Computed values

At the r2SCAN level, HfFe<sub>3</sub>B<sub>2</sub> (space group No. 191) shows an electronic density of states at the Fermi level N(E<sub>F</sub>) of 0.46 per eV per atom.

At the r2SCAN level, Cu<sub>12</sub>Zn<sub>3</sub>Ga (space group No. 123) shows an electronic density of states at the Fermi level N(E<sub>F</sub>) of 0.26 per eV per atom.

At the r2SCAN level, Zr<sub>3</sub>Ni<sub>2</sub>Ge<sub>4</sub> (space group No. 12) shows an electronic density of states at the Fermi level N(E<sub>F</sub>) of 0.48 per eV per atom.

At the r2SCAN level, SrNiZn<sub>2</sub> (space group No. 63) shows an electronic density of states at the Fermi level N(E<sub>F</sub>) of 0.57 per eV per atom.

At the r2SCAN level, NiCu<sub>2</sub>Zn<sub>6</sub> (space group No. 164) shows an electronic density of states at the Fermi level N(E<sub>F</sub>) of 0.22 per eV per atom.

At the r2SCAN level, Hf2ZrRu3 (space group P-3m1) shows an electronic density of states at the Fermi level N(E<sub>F</sub>) of 0.17 per eV per atom.

At the r2SCAN level, Y<sub>3</sub>Si<sub>4</sub> (space group No. 63) shows an electronic density of states at the Fermi level N(E<sub>F</sub>) of 0.29 per eV per atom.

At the r2SCAN level, WMn<sub>2</sub>B (space group No. 63) shows an electronic density of states at the Fermi level N(E<sub>F</sub>) of 0.47 per eV per atom.

According to r2SCAN, Zr<sub>3</sub>Rh<sub>2</sub>PdZn<sub>3</sub> (space group No. 189) has an electronic density of states at the Fermi level N(E<sub>F</sub>) of 0.63 per eV per atom.

At the r2SCAN level, Ca<sub>8</sub>Ir<sub>2</sub>Zn (space group No. 8) shows an electronic density of states at the Fermi level N(E<sub>F</sub>) of 0.57 per eV per atom.

According to r2SCAN, Sc<sub>3</sub>RuPd<sub>2</sub>Ge<sub>3</sub> (space group No. 38) has an electronic density of states at the Fermi level N(E<sub>F</sub>) of 0.45 per eV per atom.

At the r2SCAN level, Ba<sub>2</sub>AgRhO<sub>6</sub> (space group No. 87) shows an electronic density of states at the Fermi level N(E<sub>F</sub>) of 0.20 per eV per atom.

At the r2SCAN level, Zr<sub>2</sub>RhCu (space group No. 38) shows an electronic density of states at the Fermi level N(E<sub>F</sub>) of 0.84 per eV per atom.

At the r2SCAN level, Zr<sub>2</sub>GaC (space group No. 160) shows an electronic density of states at the Fermi level N(E<sub>F</sub>) of 0.28 per eV per atom.

At the r2SCAN level, Na<sub>2</sub>Cd<sub>2</sub>F<sub>7</sub> (space group No. 65) shows an electronic density of states at the Fermi level N(E<sub>F</sub>) of 0.67 per eV per atom.

At the r2SCAN level, BaMg<sub>5</sub>Pd<sub>2</sub> (space group No. 71) shows an electronic density of states at the Fermi level N(E<sub>F</sub>) of 0.55 per eV per atom.

At the r2SCAN level, TiRh<sub>3</sub>Ga<sub>2</sub> (space group No. 123) shows an electronic density of states at the Fermi level N(E<sub>F</sub>) of 0.45 per eV per atom.

At the r2SCAN level, Sc4InSiN2 (space group P-6m2) shows an electronic density of states at the Fermi level N(E<sub>F</sub>) of 0.42 per eV per atom.

According to r2SCAN, hexagonal diamond Sn has an electronic density of states at the Fermi level N(E<sub>F</sub>) of 0.020 per eV per atom.

According to r2SCAN+rVV10, Y<sub>2</sub>As (space group No. 63) has an electronic density of states at the Fermi level N(E<sub>F</sub>) of 0.64 per eV per atom.

According to r2SCAN+rVV10, Ba<sub>3</sub>Ca<sub>2</sub>As<sub>4</sub> (space group No. 12) has an electronic density of states at the Fermi level N(E<sub>F</sub>) of 0.029 per eV per atom.

At the r2SCAN level, Ca3Rh7Zn2 (space group R-3m) shows an electronic density of states at the Fermi level N(E<sub>F</sub>) of 0.70 per eV per atom.

At the r2SCAN level, Co₅P₃Tm (space group Pnma) shows an electronic density of states at the Fermi level N(E<sub>F</sub>) of 0.38 per eV per atom.

According to r2SCAN, LaRh2Pd3 (space group Cmmm) has an electronic density of states at the Fermi level N(E<sub>F</sub>) of 0.85 per eV per atom.